gas-phase reaction Se(nPr)2 → Se(nPr) + nPr by a collision-limit estimate on PBE0-D3(BJ) (remark: not checked against measurements) -> log10 of an upper bound on the high-pressure rate constant in s⁻¹ at 200 °C -8.3, log10 of an upper bound on the high-pressure rate constant in s⁻¹ at 300 °C -3.3, log10 of an upper bound on the high-pressure rate constant in s⁻¹ at 400 °C 0.3
the gas-phase reaction BH2(NEtMe) → BH2 + NEtMe by a collision-limit estimate on PBE0-D3(BJ) (remark: not checked against measurements) -> log10 of an upper bound on the high-pressure rate constant in s⁻¹ at 200 °C -40.1, log10 of an upper bound on the high-pressure rate constant in s⁻¹ at 300 °C -29.7, log10 of an upper bound on the high-pressure rate constant in s⁻¹ at 400 °C -22.5
gas-phase reaction SiF3 → SiF2 + F by a collision-limit estimate on ωB97M-V//PBE0-D3(BJ) (remark: not checked against measurements) -> log10 of an upper bound on the high-pressure rate constant in s⁻¹ at 200 °C -28.9, log10 of an upper bound on the high-pressure rate constant in s⁻¹ at 300 °C -21.0, log10 of an upper bound on the high-pressure rate constant in s⁻¹ at 400 °C -15.3
gas-phase reaction SbCl2(NEtMe) → SbCl2 + NEtMe by a collision-limit estimate on ωB97M-V//PBE0-D3(BJ) (remark: not checked against measurements) -> log10 of an upper bound on the high-pressure rate constant in s⁻¹ at 200 °C -5.8, log10 of an upper bound on the high-pressure rate constant in s⁻¹ at 300 °C -1.3, log10 of an upper bound on the high-pressure rate constant in s⁻¹ at 400 °C 1.8
gas-phase reaction V(NtBu)I3 → V(NtBu)I2 + I by a collision-limit estimate on CCSD(T)//PBE0-D3(BJ) (remark: not checked against measurements; the program warned about an electronic state) -> log10 of an upper bound on the high-pressure rate constant in s⁻¹ at 200 °C -6.4, log10 of an upper bound on the high-pressure rate constant in s⁻¹ at 300 °C -2.1, log10 of an upper bound on the high-pressure rate constant in s⁻¹ at 400 °C 0.9
gas-phase reaction Ga(OiPr) → Ga + OiPr by a collision-limit estimate on CCSD(T)//PBE0-D3(BJ) (remark: not checked against measurements) -> log10 of an upper bound on the high-pressure rate constant in s⁻¹ at 200 °C -28.8, log10 of an upper bound on the high-pressure rate constant in s⁻¹ at 300 °C -20.9, log10 of an upper bound on the high-pressure rate constant in s⁻¹ at 400 °C -15.4
gas-phase reaction CoCp(CO)(PEt3) → CoCp(PEt3) + CO by a collision-limit estimate on r2SCAN-D4//PBE0-D3(BJ) (remark: not checked against measurements; the functionals disagree widely) -> log10 of an upper bound on the high-pressure rate constant in s⁻¹ at 200 °C -3.6, log10 of an upper bound on the high-pressure rate constant in s⁻¹ at 300 °C 0.4, log10 of an upper bound on the high-pressure rate constant in s⁻¹ at 400 °C 3.2
gas-phase reaction SiCl3(OSiH3) → SiCl2(OSiH3) + Cl by a collision-limit estimate on ωB97M-V//PBE0-D3(BJ) (remark: not checked against measurements) -> log10 of an upper bound on the high-pressure rate constant in s⁻¹ at 200 °C -35.0, log10 of an upper bound on the high-pressure rate constant in s⁻¹ at 300 °C -25.8, log10 of an upper bound on the high-pressure rate constant in s⁻¹ at 400 °C -19.4
gas-phase reaction Cu(hfac)2(PH3) → Cu(hfac)2 + PH3, hfac: hexafluoroacetylacetonato by a collision-limit estimate on r2SCAN-D4//PBE0-D3(BJ) (remark: not checked against measurements) -> log10 of an upper bound on the high-pressure rate constant in s⁻¹ at 200 °C 12.8
gas-phase reaction W(CO)5(OH2) → W(CO)5 + H2O by a collision-limit estimate on CCSD(T)//PBE0-D3(BJ) (remark: not checked against measurements) -> log10 of an upper bound on the high-pressure rate constant in s⁻¹ at 200 °C 6.9, log10 of an upper bound on the high-pressure rate constant in s⁻¹ at 300 °C 8.6, log10 of an upper bound on the high-pressure rate constant in s⁻¹ at 400 °C 9.7
gas-phase reaction [Ga(NEt2)3]2 → 2 Ga(NEt2)3 by a collision-limit estimate on ωB97M(2)//PBE0-D3(BJ) (remark: not checked against measurements) -> log10 of an upper bound on the high-pressure rate constant in s⁻¹ at 200 °C 5.9, log10 of an upper bound on the high-pressure rate constant in s⁻¹ at 300 °C 8.6, log10 of an upper bound on the high-pressure rate constant in s⁻¹ at 400 °C 10.5
gas-phase reaction In(allyl)Cl2 → InCl2 + allyl by a collision-limit estimate on ωB97M-V//PBE0-D3(BJ) (remark: not checked against measurements) -> log10 of an upper bound on the high-pressure rate constant in s⁻¹ at 200 °C -3.2, log10 of an upper bound on the high-pressure rate constant in s⁻¹ at 300 °C 0.6, log10 of an upper bound on the high-pressure rate constant in s⁻¹ at 400 °C 3.2